First-principles data

Compound  Space group  Functional  Remark  Magnetization M [μ_B/atom]
YCa2AgSe4  I4/mmm, #139  PBEsol  -  0.00
NiFe3As4  P21/m, #11  r2SCAN  -  0.00
AcF3  P63/m, #176  r²SCAN+rVV10  -  0.00
V4Ca5O9  C2/m, #12  PBEsol  -  0.00
VLaNaO4  P4/nmm, #129  r²SCAN+U  -  0.00
Ba2B2O3F4  R32  HSE06  -  0.00
SnPdDy  Pnma, #62  PBE  4f moments left out  0.00
FeSmC2  Amm2, #38  r2SCAN  4f moments left out  0.00
Sn2Mg7Te3  R3m, #160  r2SCAN  -  0.00
Na5LiO6  P-62m, #189  r2SCAN  -  0.00
scheelite-type ZnCaF4  -  r²SCAN0  -  0.00
Pt5K3Ge  Imma, #74  r2SCAN  -  0.00
CuSiO6H6  P1, #1  r²SCAN+rVV10  the magnetic order is undecided  0.07
KGdSnTe4  P21  r²SCAN+rVV10  the magnetic order is undecided  0.00
antifluorite Na2Se  -  r2SCAN  -  0.00
VKOF3  Pc, #7  r²SCAN+rVV10  -  0.00
NiFeO2F  Pnma  r²SCAN+rVV10  -  0.60
BeSc6P2  P-62m, #189  r2SCAN  -  0.68
Pt3VO8  C2/m  r2SCAN  -  0.00
Be2CuNaAs2  P4/nmm, #129  HSEsol  -  0.00
CCl2F2  Fdd2, #43  r²SCAN+rVV10  -  0.00
PtZnLa2O6  P21/c, #14  r2SCAN  -  0.00
Ta3O7F  Imm2  r2SCAN  -  0.00
Au2Gd  Pnma, #62  r2SCAN  -  2.46
CaNiTe2O6  P-1, #2  r²SCAN+U  -  0.00
LiNa2PO4  Pmn21, #31  r2SCAN  -  0.00
AlCr2VO6  R3  r²SCAN+U  -  0.00
Ir3GaSe5  Pmn21, #31  r²SCAN+rVV10  -  0.00
Sn2Co2Ti  P-3m1, #164  r2SCAN  -  0.00
BiTlCs2I6  Fm-3m, #225  r2SCAN  -  0.00
MgLi2H4  Pbam, #55  r2SCAN  -  0.00
U3BaCs4O12  Im-3m, #229  r2SCAN  -  0.00